Calculated properties

| crystal | case | functional | remark | result |
|---|---|---|---|---|
| amorphous In-Ga-O with In:Ga = 2:1 | In atom (bonded to 5 O; 3.18 Å from the defect) at interstitial H (charge -1; as H on metal; nearest metals Ga at 1.7 Å, In at 1.9 Å, Ga at 3.0 Å, In at 3.2 Å and In at 3.4 Å) | HSE06 on r2SCAN geometries | such values missed their lab check, which had only other elements; a learned potential made the glass; the structure isn't a minimum in HSE06; usually not the lowest form at this charge | quadrupole coupling C_Q of ¹¹⁵In -273 MHz |
| amorphous In-Zn-O with In:Zn = 5:1 | In atom (bonded to 6 O; to 5 O without the defect; 2.77 Å from the defect) at interstitial H (charge -1; as a hydroxyl; nearest metals Zn at 2.6 Å, In at 2.6 Å, In at 2.7 Å, In at 2.8 Å and In at 2.8 Å) | LAK on r2SCAN geometries | such values missed their lab check, which had only other elements; a learned potential made the glass; it may ionize in a larger cell; metals trap two of the electrons, and in HSE06 such forms are almost never as stable as charge +1; includes a lasting rearrangement of the glass | quadrupole coupling C_Q of ¹¹⁵In 203 MHz |
| amorphous In-Zn oxide (In:Zn = 2:1) | In atom (bonded to 6 O; 3.96 Å from the defect) at an O vacancy holding one H (charge -1; as H on metal; the missing O was bonded to 2 In and 2 Zn; nearest metals Zn at 2.1 Å, Zn at 2.2 Å, In at 2.5 Å, In at 2.5 Å and In at 3.2 Å) | LAK on r2SCAN geometries | such values missed their lab check, which had only other elements; a learned potential made the glass; the structure isn't a minimum in HSE06; it may ionize in a larger cell; metals trap two of the electrons, and in HSE06 such forms are almost never as stable as charge +1; includes a lasting rearrangement of the glass | quadrupole coupling C_Q of ¹¹⁵In 211 MHz |
| amorphous indium gallium zinc oxide with an atomic ratio of In:Ga:Zn = 3:1:1 | In atom (bonded to 5 O; to 4 O without the defect; 3.85 Å from the defect) at interstitial H (charge -1; as a hydroxyl; nearest metals Ga at 2.5 Å, In at 2.6 Å, In at 2.6 Å, Ga at 2.6 Å and In at 3.1 Å) | LAK on r2SCAN geometries | such values missed their lab check, which had only other elements; a learned potential made the glass; metals trap two of the electrons, and in HSE06 such forms are almost never as stable as charge +1 | quadrupole coupling C_Q of ¹¹⁵In -128 MHz |
| amorphous In-Ga-O with In:Ga = 3:1 | In atom (bonded to 5 O; 2.54 Å from the defect) at interstitial H (charge +1; as a hydroxyl; nearest metals In at 2.5 Å, In at 2.7 Å, In at 2.9 Å, In at 3.2 Å and In at 3.3 Å) | HSE06 on r2SCAN geometries | such values missed their lab check, which had only other elements; a learned potential made the glass; the sign means little, as η is near 1 | quadrupole coupling C_Q of ¹¹⁵In 279 MHz |
| amorphous In-Ga-O with In:Ga = 1:1 | In atom (bonded to 5 O; 3.38 Å from the defect) at an O vacancy holding one H (charge -1; as H on metal; the missing O was bonded to 2 In and 2 Ga; nearest metals Ga at 2.3 Å, In at 2.3 Å, Ga at 2.5 Å, In at 2.7 Å and Ga at 2.8 Å) | r2SCAN meta-GGA | such values missed their lab check, which had only other elements; a learned potential made the glass; it may ionize in a larger cell; metals trap two of the electrons, and in HSE06 such forms are almost never as stable as charge +1 | quadrupole coupling C_Q of ¹¹⁵In 117 MHz; field-gradient asymmetry η 0.60 |